Simulation summary

DFT-PBEsol predicts that the (100) surface of GdVO4 (space group I41/amd) (7.2 Å film) has a magnetic moment of 1.2 μB/atom. DFT-HSE06 gives Ca2LaGa6 (space group P6/mmm) a calculated band gap of 0.0 eV. HISS predicts that a (10-10) film of SrLa2Cu6 (about 13 Å thick ({11-20} on the underlying hexagonal axes), with Ni for the outermost Cu) has a calculated band gap of 0.0 eV. DFT-r2SCAN predicts that Ge substituting for Si (next to 6 Fe, 1 Ir and 6 Si) in Fe3IrSi4 (space group R3) (1 in 16) (remark: doubtful: the cells may differ in a second way, such as a distortion that only some of them made, so their differences needn't come from the stated change) has a mean distance from the doped site to its 13 nearest neighbours of 2.660 Å.